Computed values

Nb3W3Co6Ag in No. 8, sheared by +6.75% between the [010] and [001] axes by GGA-PBEsol -> mean density of states in a window of roughly ±0.4 eV centred on EF 1.106 states/eV per atom, energy difference ΔE with respect to the unstrained lattice 18.51 meV atom⁻¹, shear stress component 6.529 GPa